With rev-vdW-DF2, we obtain for F2HNa3 in C2/m (ε = +1.6% along [100], all other strain components zero) (remark: doubtful) a mh* (harmonic average over directions) of 3.116 mₑ.

With GGA-PBE, we obtain for Tl2Al2SSe3 in P3m1 a mh* (harmonic average over directions) of 0.282 mₑ.

With r²SCAN, we obtain for AlGa5Sb6 in P3m1 (P = 6 GPa) a mh* (harmonic average over directions) of 0.123 mₑ.

Calculations on GeMg2N4Si in P2_1 (-0.5% isotropic strain within the (010) plane) with GGA-PBEsol yield a mh* (harmonic average over directions) of 1.610 mₑ, an elastic strain energy of 0.682 meV/atom and an average in-plane normal stress (+ tensile, − compressive) of -1.857 GPa.

Calculations on Mg2Pb3Se5 in I4/mmm with optB88-vdW yield a mh* (harmonic average over directions) of 0.209 mₑ.

Calculations on HfS8Sn3 in R-3m (+1% isotropic strain within the (0001) plane) with r²SCAN (remark: doubtful) yield a mh* (harmonic average over directions) of 1.038 mₑ.

With PW91, we obtain for Ga2N5Sc2Y in Imm2 a mh* (harmonic average over directions) of 0.412 mₑ.

With r²SCAN, we obtain for AlGaMgO4 in R3m (at 6 GPa) a mh* (harmonic average over directions) of 1.148 mₑ.

With PBEsol+D3, we obtain for Sr3Si2P4 in C2/c a mh* (harmonic average over directions) of 1.552 mₑ.

Calculations on C8Si7Sn in P3m1 with GFN1-xTB (tight binding) yield a mh* (harmonic average over directions) of 1.723 mₑ.

Calculations on CdS2Zn in P-4m2 (P = 4.5 GPa) with GGA-PBE yield a mh* (harmonic average over directions) of 0.339 mₑ.

Calculations on Ti2Si3C5 in R3m (+3% biaxial strain in the (0001) plane, other dimensions held) with GGA-PBE (remark: doubtful) yield a mh* (harmonic average over directions) of 1.732 mₑ.

With WC, we obtain for indium(III) phosphide (-1% isotropic strain within the (001) plane) a mh* (harmonic average over directions) of 0.071 mₑ. As measured, unstrained InP (F-43m) has a hole mass of 0.42 m_e (density-of-states).

With r²SCAN, we obtain for AlBGaN3 in P3m1 (P = 9 GPa) a mh* (harmonic average over directions) of 0.584 mₑ.

Calculations on hafnium germanate in P-4m2 with GGA-PBE (remark: doubtful) yield a mh* (harmonic average over directions) of 1.583 mₑ.

Calculations on MgGeO3 in C2/m (+3% biaxial strain in the (001) plane) with GGA-PBEsol (remark: doubtful) yield a mh* (harmonic average over directions) of 1.252 mₑ.